According to HSE06, phosphorus oxynitride (Cc) has a calculated least direct gap of 7.22 eV, a density of 2.64 g/cm³ and an energy above competing phases of -53 meV/atom.
According to r²SCAN+rVV10, Lu4PNCl4 (P-3m1) has a magnetic moment of 0.00 μB/atom.
At the r²SCAN+rVV10 level, calcium diazenide (I4/mmm) shows a share of sunlight that a flat surface absorbs of 14 %, a plasmonic quality −ε1/ε2 at 633 nm of 6.96 and a reflectance at 633 nm of 90 %.
According to HSE06, Li5CuI6 (P31m) has a calculated band gap of 4.54 eV.
At the G₀W₀@r²SCAN (with r²SCAN's spin-orbit coupling added) level, Ca2RuH6 (Fm-3m) shows a calculated least direct gap by G0W0 with spin-orbit coupling of 4.16 eV and a calculated excess of the least direct gap over the band gap by G0W0 with spin-orbit coupling of 0.00 eV.
According to r2SCAN, rock-salt TiN (Fm-3m) has a density of 5.39 g/cm³ and a states at Fermi level of 0.41 per eV per atom. In the lab, it shows a density of 5.44 g/cm³ (NaCl type).
At the r²SCAN+rVV10 level, KSbO2 (Pbcm) shows a volume of 19.8 Å³/atom.
At the PBEsol level, Zr5CdPb3 (P63/mcm) shows a mean linear thermal expansion at 300 K in the full quasi-harmonic approximation by PBEsol of 10.9 10⁻⁶/K and a share of the other modes' expansion at 300 K that stiffening modes cancel, by PBEsol of 0.0 %.
According to PBEsol, ScAgAu (I4mm) has a density of 10.82 g/cm³ and a states at Fermi level of 0.37 per eV per atom.
At the PBEsol level, K3H (P-3m1) shows a phonon-limited resistivity at 300 K along the best direction of 12.90 μΩ cm, a ratio of the highest to the lowest resistivity by direction of 22.92, a phonon-limited resistivity at 77 K by Ziman's formula of 2.13 μΩ cm, a rise of the phonon-limited resistivity with temperature at 300 K of 0.44 % per K, a Drude lifetime of the electrons at 300 K of 31.4 fs and a plasma energy in PBEsol of 2.87 eV.
At the r2SCAN level, NaSb(CO3)2 (R-3) shows a formation energy of -1.50 eV/atom.
According to G₀W₀@r²SCAN, K2NaH3 (P-3m1) (start: r²SCAN) has a least direct gap by G0W0 from r2SCAN of 6.30 eV and an excess of the least direct gap over the band gap by G0W0 from r2SCAN of 0.13 eV.
At the r²SCAN+rVV10 level, GeSiAs2 (P63/mmc) shows a density of 4.42 g/cm³, an energy above competing phases of 22 meV/atom and a cohesive energy of 3.81 eV/atom.
At the r²SCAN+rVV10 level, CsBa2I4Cl (I4/mcm) shows a magnetic moment of 0.00 μB/atom.
According to r2SCAN, Ti2ReTc5 (R-3m) has a volume of 14.6 Å³/atom.
According to r2SCAN, La2Cu (I4/mcm) has a density of 6.53 g/cm³, a cohesive energy of 3.97 eV/atom and a states at Fermi level of 0.93 per eV per atom.